otherwise H-covered 4H-SiC(000-1) with bilayer steps, reaction Br* + H* → HBr(g) (recombinative desorption) at an atom of a step's edge and the lower terrace's nearest (Si-Br and C-H), 2.62 nm² cell by RPBE//r²SCAN+rVV10 (remark: not checked against measurements; other bonds change too) → ΔE to the non-interacting products (reaction energy) 3.84 eV, ΔEr to the adsorbed product state, prior to desorption 3.53 eV, energy of desorption of the gaseous product 0.31 eV
amorphous mixed oxide of indium, gallium and zinc in the atomic proportions 2:2:1, O atom (bonded to 1 In and 2 Ga; 3.73 Å from the defect) at interstitial H (charge -1; as a hydroxyl; nearest metals In at 2.6 Å, Ga at 2.7 Å, In at 2.8 Å, In at 2.9 Å and In at 2.9 Å) by HSE06 on r²SCAN geometries (remark: such values missed their lab check; a learned potential made the glass; the structure isn't a minimum in HSE06; metals trap two of the electrons, and in HSE06 such forms are almost never as stable as charge +1; includes a lasting rearrangement of the glass) → ¹⁷O quadrupolar coupling constant C_Q -2.91 MHz
L12 Al3Sc, Zn incorporated on the Al sublattice (Zn_{Al}) by DFT (r2SCAN) (remark: not checked against measurements) → minimum principal component of the elastic dipole tensor (positive = expansive) -1.0 eV, second-largest principal component of the elastic dipole tensor (positive if the defect expands the lattice) -0.5 eV, P1 (elastic dipole principal values ordered P1 ≥ P2 ≥ P3, positive for dilatation of the crystal) -0.5 eV
bare Si(100) in the p(2×2) buckled-dimer reconstruction, surface Si atom (bonded to 3 Si, and to Cl of the adsorbate; 0.3 Å below the adsorbate-free surface's top heavy atom) beside reacted SiMeCl3 (split into CH3Cl2Si (on Si) and Cl (on Si)), adsorbed at an areal density of 0.85/nm² by PBEsol ΔSCF on r²SCAN+rVV10 geometries (remark: its lab check passed, but had no case like this; other products may be lower) → Si 2p3/2 BE (vs. E_vac of the adsorbate-free surface, one-point calibration to experiment) 105.13 eV, EB(Si 2p3/2) − EB(substrate Si 2p3/2) 0.79 eV
monoclinic HfO2, F interstitial defect paired with a H interstitial defect (F_{i}–H_{i}), charge 0, C1 symmetry, atom: the defect's H, with 1 O and 1 Hf as neighbours by DFT (r2SCAN) → Einstein frequency along the stiffest axis (all other atoms fixed) 3498 cm⁻¹, ν̃_E (intermediate-stiffness axis, all other atoms fixed) 866 cm⁻¹, ν̃_E (softest axis, all other atoms fixed) 782 cm⁻¹
gas-phase reaction Hf(N(CH3)2)3Cp + SiH3OH → Hf(N(CH3)2)3(OSiH3) + CpH, second reactant: a molecular model of a lone silanol, in its smallest model; surface modeled: silica by transition-state theory with Eckart tunneling on ωB97M-V//ωB97X-D3(BJ) (remark: not checked against measurements) → log10 of the ratio of reaction rate to collision rate at 100 °C in the high-pressure limit -12.5, log10 of the ratio of reaction rate to collision rate at 200 °C in the high-pressure limit -11.2, log10 of the ratio of reaction rate to collision rate at 300 °C in the high-pressure limit -10.3, log10 of the ratio of reaction rate to collision rate at 400 °C in the high-pressure limit -9.7
Cu–F bond scission on electron attachment to gas-phase CuF giving Cu⁻ and neutral F by ωB97M-V//ωB97X-D3(BJ) (remark: not checked against measurements) → 0 K thermochemical threshold energy 3.12 eV
gaseous Ru(CO)2(N2)⁻, doublet, anion of: dicarbonyl(dinitrogen)ruthenium by ωB97X-D3(BJ) → Hirshfeld spin population on the dinitrogen ligand 0.32
zinc-blende InP (space group F-43m), Ge on In's site, charge +1 by r²SCAN + T-matrix (remark: not checked against measurements; the defect's scattering is probably a little low; a weak resonance can come from the cell's size) → resonance frequency for phonon scattering 3.0 THz
removal of NH2 from gaseous SbH2(NH2) to leave SbH2 by PBE0-D3(BJ)//ωB97X-D3(BJ) (remark: not checked against measurements) → D_0 2.48 eV
amorphous mixed oxide of indium, gallium and zinc in the atomic proportions 1:1:2, interstitial H (charge 0; as H on metal; nearest metals Zn at 1.7 Å, In at 2.2 Å, Zn at 2.4 Å, Zn at 2.6 Å and Zn at 3.2 Å) by DFT (r2SCAN) (remark: not checked against measurements; a learned potential made the glass; the structure isn't a minimum in HSE06; this form is never the stable one in HSE06) → second-moment width √M2 of the full In, Ga and H ESR hyperfine envelope 21.0 mT, square root of the second central moment of the full EPR spectrum due to In, Ga and H hyperfine interactions without the nucleus contributing most 13.6 mT, participation ratio (PR) of the spin density as a fraction of a roughly 160-atom cell 0.048
bare Rh(111), surface Rh atom (bonded to 9 Rh, and to O of the adsorbate; 0.1 Å above the adsorbate-free surface's top heavy atom) beside intact adsorbed AlMe2(OiPr), coverage 1.01 per nm² by r²SCAN ΔSCF on r²SCAN+rVV10 geometries (remark: its lab check passed, but had no case like this; partly dissociated, with a bond stretched by over 18%; at best metastable, as a reacted form is lower) → BE(Rh 3d5/2) relative to the Fermi edge with single-line experimental calibration 307.18 eV, EB(Rh 3d5/2) − EB(substrate Rh 3d5/2) -0.04 eV, Rh 3d5/2 initial-state shift vs. the substrate line -0.13 eV, core-hole screening contribution to the Rh 3d5/2 BE shift relative to the substrate signal 0.09 eV
Cl substituting for Ir at the metastable form of the coincidence interface of IrAl(110) with O-terminated α-quartz SiO2(0001), most stable site, solute coverage 1 atom per 1.27 nm², 10:6 coincidence cell, 0° rotation, SiO2 strained 1.4% and -0.6% by DFT (r2SCAN) (remark: an idealized interface, with no sites tried inside the SiO2; the partner has distorted; the clean interface may be only metastable; the host has moments that may be an artifact) → minimum Cl-Ir distance from the solute 2.39 Å, minimum Cl-O distance from the solute 3.03 Å, minimum Cl-Al distance from the solute 3.24 Å, minimum Cl-Si distance from the solute 3.30 Å, net atomic charge of the Cl solute (Bader) -0.45 e, volume of the Voronoi polyhedron around the Cl solute 21.2 Å3
InGaZnO4 (amorphous, quench rate = 3 K/ps), Zn atom (bonded to 4 O; 3.00 Å from the defect) at an O vacancy holding one H (charge -1; as H on metal; the missing O was bonded to 2 Ga and 1 Zn; nearest metals Ga at 1.6 Å, Zn at 1.7 Å, Ga at 2.1 Å, Ga at 3.1 Å and Zn at 3.5 Å) by DFT (r2SCAN) (remark: such values missed their lab check; a learned potential made the glass; it may ionize in a larger cell; metals trap two of the electrons, and in HSE06 such forms are almost never as stable as charge +1) → C_Q(⁶⁷Zn) -8.3 MHz, electric-field-gradient (EFG) asymmetry η 0.88
β-Si3N4(0001) slab terminated by 6.0 NH2 and 6.0 NH per square nanometer of surface, surface N atom (bonded to 2 H and Si, and to Si of the adsorbate; donating an H bond to N; level with the adsorbate-free surface's top heavy atom) beside intact adsorbed SiF2, adsorbed at an areal density of 0.67/nm² by r²SCAN ΔSCF on r²SCAN+rVV10 geometries (remark: its lab check passed, but had no case like this; at best metastable, as a reacted form is lower) → N 1s BE (vs. E_vac of the adsorbate-free surface, one-point calibration to experiment) 403.01 eV, EB(N 1s) − EB(substrate N 1s) 2.59 eV, N 1s initial-state shift vs. the substrate line 1.90 eV, core-hole screening contribution to the N 1s BE shift relative to the substrate signal 0.69 eV
a-Al2O3 (7.2 OH/nm²), reaction O-H* + AlMe2(OiPr) → O-AlMe2* + iPrOH (AlMe2(OiPr) = isopropoxodimethylaluminium) at a full inhibitor layer of (dimethylamino)trimethylsilane (bound by SiMe3(NMe2) + H* → SiC3H9* + C2H7N; 2.7 per nm²), lateral cell area: 1.11 nm² by r²SCAN+rVV10 (remark: one patch of a glass that a learned potential made; the slab has a lower form) → qB(reacting H, TS) from Bader charge analysis 0.62 e, qB(reacting Al, TS) from Bader charge analysis 2.45 e
gaseous SiF2Cl2 by PBE0-D3(BJ) → R(Si-F), central atom-ligand 1.570 Å, R(Si-Cl), central atom-ligand 2.007 Å, IAO atomic charge at the Si centre 1.66 e, Bader charge of the central Si atom 3.17 e
bare (-111) surface of monoclinic ZrO2, ligand transfer O* + NbF5 → O-NbF4* + F*, which hands F to a top Zr atom (originally bonded to 6 O), lateral cell area of 1.33 nm² by transition-state theory on r²SCAN+rVV10 (remark: not checked against measurements; a higher saddle may lie on the way) → log10 of the kinetic constant in s⁻¹ for the adsorbed molecule passing over the barrier at 150 °C 7.2, log10 of the kinetic constant in s⁻¹ for the adsorbed molecule passing over the barrier at 250 °C 8.2, log10 of the kinetic constant in s⁻¹ for the adsorbed molecule passing over the barrier at 350 °C 8.9
gas-phase reaction Co(SiH3)(CO)4 → Co(CO)4 + SiH3 by PBE0-D3(BJ) → d_reactant(Co-Si), leaving ligand 2.325 Å, total Wiberg-Mayer bond order to the leaving ligand 0.50, k_rel (relaxed force constant) of the bond undergoing dissociation 141 N/m, Bader charge of the leaving ligand in the reactant 0.28 e, electronic dissociation energy to unrelaxed fragments 247 kJ mol⁻¹
calcium- and silicon-codoped wurtzite GaN, with 8.33% and 8.33% of cation sites occupied, respectively, (0001) growth plane, +2% biaxial strain, disorder represented by a single quasi-random Ga40Ca4Si4N48 supercell by r²SCAN+rVV10 (remark: this method missed its lab check) → high-frequency dielectric constant perpendicular to the c axis 5.53, electronic contribution-only relative permittivity ε∞,33, 3 ∥ c 5.56
Ti2N (space group P42/mnm), interstitial C, another low site, C takes a site of N and pushes that atom out, C next to 6 Ti and 1 N, host N displaced off the lattice sites, 0.13 Å from the nearest ideal N site by DFT (r2SCAN) → C vibrational energy ħω (lowest of three modes, frozen host lattice) 69 meV, energy quantum of the second-highest of the three localised carbon vibrations with the host held fixed 80 meV, highest C vibrational frequency ħω in the rigid-lattice approximation 82 meV
sublimation 1/2 In2(dmap)2(Me)4(s) → InC7H18NO(g), disordered molecular crystal modeled as ordered, space group P21/c, 4 formula units in the primitive cell by PBE0-D4//rev-vdW-DF2 (remark: the same calculation in rev-vdW-DF2 missed its lab check on differences between like compounds) → energy of sublimation in the static-lattice approximation 128.0 kJ mol⁻¹, subl. enthalpy (298 K, ΔE_static − 2RT approximation) 123.1 kJ mol⁻¹
reaction Ni(CH2CHCH2)(Cp)* → Ni(CH2CHCH)(Cp)* + H* on Ni/Si-terminated NiSi(111) by harmonic transition-state theory on rev-vdW-DF2 (remark: this method missed its lab check on barriers) → log10 of the forward rate constant in s⁻¹ at 200 °C 1.3, log10 of the forward rate constant in s⁻¹ at 300 °C 3.4, log10 of the forward rate constant in s⁻¹ at 400 °C 4.8, log10(k_rev/s⁻¹) at 300 °C, per site at unit coverages -11.5, common logarithm of the reaction probability per molecule striking the surface from the gas at 300 °C 0.0
rock-salt MgO, C incorporated on the O sublattice (C_{O}), charge +3, spin 1/2, about Cs symmetry, nucleus: Mg with 6 O at 1.99 to 2.15 Å and 1 C at 2.40 Å, 2.4 Å from the atom with the most spin by PBEsol on HSE06 geometries (remark: this charge is never the stable one; the isotropic part lacks core polarization) → ²⁵Mg isotropic hyperfine coupling constant -1.93 MHz, magnesium-25 anisotropic HFCC b defined by A∥ = a_iso + 2b -0.26 MHz